[DFT-r2SCAN] CrZr2V2O12 (Pbcn): magnetization M = 0.00 μ_B/atom
[r2SCAN+U+rVV10] monoclinic MnSbS2Br (C2/m): magnetization M = 0.00 μ_B/atom
[DFT-r2SCAN] monoclinic lithium magnesium aluminum sulfide Li2MgAl2S5 (P2_1): magnetization M = 0.00 μ_B/atom
[OFR2] B2 CoHf (Pm-3m) (remark: the magnetic order is undecided): magnetization M = 0.48 μ_B/atom
[HSEsol] monoclinic Zr11Lu12PO41N (Cm): magnetization M = 0.00 μ_B/atom
[DFT-r2SCAN] Sr2PtGa3 (P-6m2): magnetization M = 0.00 μ_B/atom
[DFT-r2SCAN] orthorhombic magnesium cobalt aluminum oxide MgCoAlO4 (Imma): magnetization M = 0.00 μ_B/atom
[DFT-r2SCAN] ThCr2Si2-type Ni2BaAs2: magnetization M = 0.00 μ_B/atom
[DFT-r2SCAN] orthorhombic Ba-Pd compound Ba3Pd2 (Pnnm): magnetization M = 0.00 μ_B/atom
[r2SCAN+rVV10] orthorhombic sodium lithium chromium oxide NaLiCr2O7 (Cmcm): magnetization M = 0.00 μ_B/atom
[DFT-r2SCAN] monoclinic Ba3TeO6 (P2_1/c): magnetization M = 0.00 μ_B/atom
[DFT-r2SCAN] cubic cobalt telluride CoTe3 (Im-3): magnetization M = 0.38 μ_B/atom
[DFT-r2SCAN] tetragonal cesium ruthenium iridium arsenide CsRuIrAs2 (I-4m2): magnetization M = 0.00 μ_B/atom
[DFT-r2SCAN] hexagonal protactinium technetium boride PaTc3B2 (P6/mmm): magnetization M = 0.00 μ_B/atom
[r2SCANh] orthorhombic yttrium hafnium zirconium nitride YHf2ZrN5 (Cmcm): magnetization M = 0.00 μ_B/atom
[DFT-r2SCAN] Mn4FeCr7N12 (P4mm): magnetization M = 0.00 μ_B/atom
[DFT-r2SCAN] monoclinic copper gold aluminum silicide Cu2Au3Al12Si (C2/m): magnetization M = 0.00 μ_B/atom
[DFT-r2SCAN] Hf6Pd2CuAl3 (R-3m): magnetization M = 0.00 μ_B/atom
[DFT-r2SCAN] tetragonal Ti-Ir-Au compound Ti2IrAu2 (I4/mmm): magnetization M = 0.00 μ_B/atom
[r2SCAN+U] rhombohedral cerium neodymium aluminum oxide CeNdAl2O6 (R32) (remark: 4f moments left out; the magnetic order is undecided): magnetization M = 0.10 μ_B/atom
[DFT-r2SCAN] Mg3Mo4N8 (P63/mmc): magnetization M = 0.00 μ_B/atom
[DFT-HSE06] rhombohedral CaFeTiP3O12 (R3c): magnetization M = 0.00 μ_B/atom
[DFT-r2SCAN] tetragonal Mg-Pd-Pt-Bi compound Mg2Pd2PtBi (P4/nmm): magnetization M = 0.00 μ_B/atom
[DFT-r2SCAN] hexagonal B10O9N4 (P-6): magnetization M = 0.00 μ_B/atom
[DFT-r2SCAN] orthorhombic molybdenum nickel boride Mo2NiB4 (Immm) (remark: the magnetic order is undecided): magnetization M = 0.14 μ_B/atom
[DFT-r2SCAN] Y2S3 (R-3c): magnetization M = 0.00 μ_B/atom
[DFT-r2SCAN] La4CoNi16Ru3 (P-6) (remark: the magnetic order is undecided): magnetization M = 0.49 μ_B/atom
[DFT-r2SCAN] rhombohedral Ti5GeN4 (R-3m): magnetization M = 0.00 μ_B/atom
[r2SCAN+rVV10] triclinic Al2NaCsTe2S2 (P-1): magnetization M = 0.00 μ_B/atom
[r2SCAN+rVV10] tetragonal cadmium indium selenide Cd13In2Se16 (I-42m): magnetization M = 0.00 μ_B/atom
[HSE06+D3] tetragonal In2AgSbTe2 (I-4m2): magnetization M = 0.00 μ_B/atom
[r2SCAN+rVV10] tetragonal InGeAsO6 (P4_2nm): magnetization M = 0.00 μ_B/atom